Computed values

orthorhombic YNi4Al [Cmmm] by PET-OMat-S (machine-learned potential) => bulk modulus K 140 GPa
tetragonal dimanganese arsenide (Mn2As) [P4/nmm], +2% uniaxial strain along [100] by mTASK => mean density of states in a window of roughly ±0.2 eV centred on EF 0.522 states/eV per atom, spin polarization near the Fermi level -44.70 %, maximum local spin moment 4.320 μ_B; vs experimental value: unstrained Mn2As (Cu2Sb (C38) type, P4/nmm): ordered moment = 3.5 μB (for Mn, 298 K, B site, neutron diffraction)
Hf2SnSe6 [P-3m1], +1.5% biaxial strain in the (0001) plane by PET-MAD-S 1.6+D3(BJ) (machine-learned potential) => mean atomic volume 26.2 Å³ per atom
hexagonal Co9NiIr2 [P-62m] by MACE-MPA-0 (machine-learned potential) => E_form 0.02 eV/atom
trigonal Li3HF2 [P-3m1] by DFT-PBEsol => E_form -2.12 eV/atom
tetragonal BeGeSb2 [I-42d] by AM05 => E_form 0.07 eV/atom
LaSc2H3At6 [Cm], on the lattice of LaSc2F3At6 by rVV10 (remark: without LO-TO splitting) => ω_max(Γ) 836 cm⁻¹
orthorhombic MgCaZn3Te5 [Imm2] by SevenNet-l3i5 (machine-learned potential) => lowest ω_opt(Γ) (< 0 if imaginary) 30.28 cm⁻¹
monoclinic LaScInN3 [P2/m] by DFT-r2SCAN => mean atomic volume 14.3 Å³ per atom
monoclinic Zn8SnGe3O16 [Cm] by MACE-MPA-0 (machine-learned potential) => polycrystalline transverse sound velocity 2.933 km s⁻¹, θD^el 436.9 K
cubic LaFeO3 [Pm-3m] by BLYP => lowest ω_opt(Γ) (< 0 if imaginary) 100.4 cm⁻¹
rhombohedral Ga2PbBr6 [R3], -4.5% biaxial strain in the (0001) plane by HSE06+D3 => lowest ω_opt(Γ) (< 0 if imaginary) 17.75 cm⁻¹